DFT results

Formula & Space group & Case & Method & Result \\
\hline
YHfZrO5Cl & P21/c & - & r2SCAN+rVV10 & atomic volume 13.5 A^3/atom \\
Sc3AlO6 & R-3 & - & r2SCAN meta-GGA & ρ_calc 3.90 g/cm³; decomposition energy (negative if stable) -1 meV per atom; E_coh per atom 6.99 eV atom⁻¹ \\
C4Hg2Ta3Zr2(0001) surface & P-3m1 & - & r2SCAN meta-GGA & specific surface energy 0.91 J/m^2 \\
Al2BaIr2O7 & P63/m & - & HSE06 hybrid DFT & calculated band gap Eg 3.23 eV \\
AcFO31Rb32Ti7(100) surface & P1 & - & r2SCAN meta-GGA & specific surface energy 0.41 J/m^2 \\
AuCu4Th & F-43m & - & r2SCAN meta-GGA & ρ_calc 12.11 g/cm³; decomposition energy (negative if stable) -10 meV per atom; E_coh per atom 4.46 eV atom⁻¹; Fermi-level density of states 0.51 per eV per atom \\
AlCsSi & P4/nmm & - & r2SCAN meta-GGA & modulus of rigidity (G) 15 GPa; elastic modulus 34 GPa \\
Ca15O16Pb & Im-3m & - & HSE06 hybrid DFT & heat of formation -2.85 eV atom⁻¹ \\
NaSiAsTe & Pca21 & - & r2SCAN meta-GGA & magnetic moment 0.00 μ_B/atom \\
PdTi6Zn & Pm-3 & neutral zinc vacancy defect, Zn-rich & r2SCAN+rVV10 & defect formation enthalpy ΔHf 3.47 eV \\
HfO40Sr26Zn12(010) surface & Cm & - & r2SCAN meta-GGA & specific surface energy 0.70 J/m^2 \\
Ba16AgHf3O24 & P-1 & (1-10) surface & r2SCAN meta-GGA & specific surface energy 0.62 J/m^2 \\
B2O6V3 & Pnnm & neutral vanadium vacancy defect & r2SCAN+U & vacancy-induced Δμ_tot 1.09 Bohr magnetons \\
V5O12 & C2 & - & r2SCAN+U & modulus of rigidity (G) 55 GPa; elastic modulus 143 GPa \\
O15Sc16 & R-3m & - & r2SCAN+rVV10 & K0 186 GPa \\
N4Ta6Zn3 & R-3m & - & r2SCAN meta-GGA & heat of formation -0.73 eV atom⁻¹ \\
La2Ta2O7Cl2 & C2/m & - & r2SCAN meta-GGA & K0 133 GPa \\
Al2S3Se4Ti2 & P-3m1 & - & vdW-DF3-opt2 & ρ_calc 4.10 g/cm³; decomposition energy (negative if stable) 24 meV per atom; Fermi-level density of states 0.22 per eV per atom \\
ordered YTe0.5Se0.5 & R-3m & - & r2SCAN+rVV10 & ρ_calc 6.07 g/cm³; decomposition energy (negative if stable) 41 meV per atom; E_coh per atom 5.28 eV atom⁻¹; Fermi-level density of states 0.37 per eV per atom \\
C8Hf12Sb8Te & R3m & - & r2SCAN meta-GGA & ρ_calc 9.17 g/cm³; E_coh per atom 6.27 eV atom⁻¹; Fermi-level density of states 0.184 per eV per atom \\
CuMn2NiS4 & I-42m & - & r2SCAN meta-GGA & heat of formation -0.73 eV atom⁻¹ \\
ordered Hg0.2Cd0.8O & I4/m & - & r2SCAN meta-GGA & atomic volume 13.3 A^3/atom \\
NiRhGe2 & Pmn21 & - & r2SCAN meta-GGA & magnetic moment 0.00 μ_B/atom \\
CuH4MgO4 & P-1 & - & r2SCAN+U+rVV10 & highest magnetic moment on any atom 0.73 Bohr magnetons; spontaneous magnetization 0.00 T; energy advantage of parallel spin alignment over the best alternative arrangement -3 meV per magnetic atom \\
Br3Cu3I3Tm & P-31m & hydrogen at an interstitial site & the study of a defect (r2SCAN+rVV10, against HSE06's band edges) & energy of formation of the defect with the Fermi energy at the gap centre, in the growth limit that favours it 1.20 eV; E_f(H_i⁺, EF = E_VBM) 1.35 eV \\
Li2U3V2O15 & I41/amd & - & r2SCAN meta-GGA & calculated band gap Eg 2.71 eV \\
Al2Hf2LiLuO12Y2 & I-42d & - & HSEsol & heat of formation -3.53 eV atom⁻¹ \\
ordered ReGa0.5Al0.5Si & P4mm & - & r2SCAN meta-GGA & ρ_calc 10.75 g/cm³; decomposition energy (negative if stable) -6 meV per atom; E_coh per atom 5.57 eV atom⁻¹ \\
ordered Na0.5Li0.5ScTe2 & P3m1 & - & r2SCAN+rVV10 & ρ_calc 4.83 g/cm³; E_coh per atom 4.05 eV atom⁻¹ \\
SrBePH & P3m1 & - & HSE06 hybrid DFT & heat of formation -0.82 eV atom⁻¹ \\
chalcopyrite GeMgP2 & - & - & HSE06 hybrid DFT & atomic volume 22.0 A^3/atom \\
Ag9Mg5(011) surface & Pmma & - & r2SCAN meta-GGA & workfunction 3.95 eV \\